{"formula": "hexagonal CeCuSn", "sg": "P63/mmc, No. 194", "xc": "DFT (r2SCAN)", "mean interband ε2 from 800 to 2500 nm": 26}